Simulation summary

According to dielectric-dependent range-separated hybrid r2SCAN, vacancy–substitutional complex V_Se–Ta_Mo in a freestanding 2H-MoSe2 sheet (remark: the defect holds the carrier little better than the perfect sheet does; such values missed their lab check) has a transition level above valence band (-1/-2) of 2.63 eV, a transition level below conduction band (-1/-2) of -0.19 eV and a transition level relative to the vacuum level (-1/-2) of -3.35 eV.
At the r2SCAN with HSE06 band edges level, Ce on Li's site in ferroelectric LiNbO3 in R3c (remark: a charge may not be stable; less sure for a partly filled d or f shell; the host's gap is unsure; not checked against measurements) shows a transition level above valence band (+2/+1) of 4.39 eV and a transition level below conduction band (+2/+1) of 0.64 eV.